Computed values

When the reaction [C8H11O2Si]* + Mo(CO)6 → [C8H11O2Si]Mo(CO)5* + CO at a full inhibitor layer of trimethoxy(phenyl)silane (bound by SiPh(OMe)3 + H* → SiC8H11O2* + CH4O; 2.1 per nm²) on a-SiO2 (4.1 OH/nm²) (cell footprint 1.45 nm², gas pressure set to 10 Pa) is calculated with transition-state theory on rev-vdW-DF2//r2SCAN+rVV10 (remark: not checked against measurements; one patch of a glass that a learned potential made; the slab has a lower form; with estimated vibrations), the activation energy for reaction out of the adsorbed state from the Arrhenius equation at 250 °C is 1.27 eV, the log10 of the rate constant from the adsorbed state in s⁻¹ at 250 °C is 0.8, the log10 kr (reverse reaction, kr in s⁻¹) at 250 °C is 8.7, the kB T² d ln k_des/dT for the gaseous product at 250 °C is 0.11 eV, the log10 k in s⁻¹ for the product desorption step at 250 °C is 12.5 and the log10 of the fraction of impinging molecules that react at 250 °C is -11.6.